Computed values

The etch step (*O)2SiCl2 + HCl(g) + H2O(g) → (*O)SiCl3 + *OH + H2O(g) (HCl breaking the Si-O back bond, with H2O as the proton's relay) on α-quartz SiO2(0001) with 9.7 geminal silanols per nm² (1.44 nm² cell) was studied in rev-vdW-DF2//r²SCAN+rVV10 (remark: not checked against measurements; a proton is already shared or passed in the adsorbed state), where its co-adsorption energy of the two reactant molecules (negative if bound) equals -0.95 eV.